First-principles data

Crystal & System & Functional & Remark & Mean ICOHP of the intact back bonds to Ir before the modification (surface Ir bonded to 1 Cl of the added atoms) [eV] & Mean ICOHP of the intact back bonds to Ir after the modification (surface Ir bonded to 1 Cl of the added atoms) [eV] \\
\hline
iridium (100) surface, bare before adsorption, with 6.8 × 10¹⁴ Cl atoms/cm² adsorbed & 1.18 nm² surface cell & r2SCAN+rVV10 & from a provisional projection & -1.62 & -1.53 \\